Computed values

1. CoPt$_2$Al$_4$ (#166): DFT (PBEsol) average volume per atom 14.5 Å^3/atom
2. BeNaAgSiSe$_4$ (#82), -2.4% [110] uniaxial strain: DFT (r2SCAN) average volume per atom 22.9 Å^3/atom